DFT results

Ta3Nb2W5 (P2/m) by PBEsol => cell volume per atom 16.5 Å^3/atom
Ba2Ag (P-3m1) by r²SCAN => cell volume per atom 52.7 Å^3/atom
KNaCdSnS4 (I-4) by r2SCAN+rVV10 (remark: doubtful: it relaxed to a cell whose proportions differ from the given one's by over 8%) => cell volume per atom 26.0 Å^3/atom
Pt6CoAl2 (Fmmm) by PET-OMat-S (machine-learned potential) => cell volume per atom 14.6 Å^3/atom
Au2Cu3 (I4/mmm) by PBEsol => cell volume per atom 13.6 Å^3/atom
Y6GaSn2 (P-62m) by PBEsol => cell volume per atom 27.2 Å^3/atom
Zr3Rh2PdAlIn2 (Amm2) by PBEsol => cell volume per atom 18.1 Å^3/atom
MnFe6Al5 (Cmmm) by r²SCAN (remark: doubtful: it relaxed to a cell whose proportions differ from the given one's by over 8%) => cell volume per atom 12.7 Å^3/atom